First-principles data

[GGA-PBEsol] PrAuSn in P63mc: volume = 24.1 Å³ per atom
[GGA-PBEsol] Zr-Zn-Cu compound ZrZnCu4 in F-43m: density of states within about 0.2 eV of the Fermi level = 0.273 states/eV per atom, shear modulus (Hill average) = 66.22 GPa, Young's modulus (Hill average) = 173.4 GPa, elastic constant C11 = 215.7 GPa, elastic constant C12 = 119.9 GPa, elastic constant C44 = 82.26 GPa